DFT results

We ran PET-MAD-S 1.6 (machine-learned potential) on Cl$_6$CsGeNa [F$\bar{4}$3m] and found that its B$_0$ is 18 GPa. We ran r2SCAN on GaIn$_5$Sb$_6$ [C2/m] (at 2 gigapascals) and found that its volume per atom is 26.6 Å^3/atom. We ran PBEsol on BInN$_4$Sc$_2$ [Cm] and found that its unit cell dimension a is 11.40 angstrom, its unit cell dimension b is 3.434 angstrom, its lattice parameter c is 5.737 angstrom, its volumetric mass density is 4.570 g/cm3, its average nearest-neighbor distance is 1.832 angstrom and its conventional unit cell angle β is 118.5 deg. When ZnGeHf2P4 [I-4] is calculated with PET-MAD-S 1.6 (machine-learned potential) (remark: without LO-TO splitting), the highest optical phonon frequency at Γ is 362 cm-1. When Hf$_3$N$_2$O$_3$ [Cmcm] (-2.25% axial strain along [100] at fixed cross-section) is calculated with r2SCAN, the directional harmonic mean hole mass ⟨1/m$_h$*⟩⁻¹ is 0.891 m_0, the elastic strain energy is 7.652 meV/atom and the σ (uniaxial, tension positive) is -7.981 GPa. We ran r2SCAN on Ga$_4$Li$_2$PtRh [R$\bar{3}$m] ((0001)-plane biaxial strain: +2%) and found that its computed band gap is 0.00 eV. We ran MACE-MPA-0 (machine-learned potential) on AsBa$_2$Cl$_2$Cs [P$\bar{6}$m2] and found that its elastic constant C$_{44}$ is 10.56 GPa. We ran PBE on FeHf$_9$Mn$_4$ [P6$_3$/mmc] and found that its volume per atom is 17.8 Å^3/atom.